DFT results

| compound | case | method | remark | result |
|---|---|---|---|---|
| pristine surface of amorphous InGaZnO4 | C atom (bonded to O and 2 C, and to O of the surface) of intact adsorbed hexafluoroacetylacetone (enol), coverage = 0.86/nm2 | PBEsol ΔSCF on r2SCAN+rVV10 geometries | not checked against measurements; one small patch, and a learned potential made the glass; at best metastable, as a reacted form is lower; a bond of the surface opens | C 1s core-level shift vs. gas-phase hexafluoroacetylacetone (reference C bonded to O and 2 C, 1.31, 1.36 and 1.52 Å from its non-H neighbours) 0.18 eV |
| OH-terminated m-ZrO2(-111) (4.5 bridging OH nm⁻²) | C atom (bonded to 3 H and C; one of 2 alike) of intact adsorbed acetylacetone (enol), coverage = 0.75/nm2 | r2SCAN ΔSCF on r2SCAN+rVV10 geometries | not checked against measurements; at best metastable, as a reacted form is lower; a bond of the surface opens | ΔBE(C 1s) vs. C bonded to 3 H and C in Hacac(g) (heavy neighbor at 1.50 Å) -1.13 eV; initial-state part of the C 1s shift (relative to C bonded to 3 H and C in gaseous Hacac, 1.50 Å from its heavy neighbour) -0.03 eV; final-state (screening) part of the C 1s shift (relative to C bonded to 3 H and C in gaseous Hacac, 1.50 Å from its heavy neighbour) -1.10 eV |
| clean Si(100)-p(2×2) with buckled dimers | C atom (in C5H7O; bonded to O and 2 C) of reacted acetylacetone (enol) (split into C5H7O (on Si) and OH (on Si)), coverage = 0.85/nm2 | r2SCAN ΔSCF on r2SCAN+rVV10 geometries | not checked against measurements; other products may be lower; less sure, as electrons probably drifted into a level that the hole pulls down | C 1s core-level shift relative to C bonded to O and 2 C in gas-phase Hacac (heavy-atom neighbors at 1.25, 1.43 and 1.50 Å) -1.55 eV; final-state (screening) part of the C 1s shift (relative to C bonded to O and 2 C in gaseous Hacac, 1.25, 1.43 and 1.50 Å from its heavy neighbours) -3.80 eV |
| bare, unpassivated NiSi(010) (space group No. 62, Pnma setting, b shortest) | C atom (bonded to H, O and 2 C) of intact adsorbed iPrOH, coverage = 0.89/nm2 | PBEsol ΔSCF on r2SCAN+rVV10 geometries | not checked against measurements; the thin slab distorts; the surface is metastable, as it has a lower form | core-level C 1s binding-energy shift (relative to C bonded to H, O and 2 C in gaseous iPrOH, after adding the adsorbate-free surface's work function) -0.51 eV |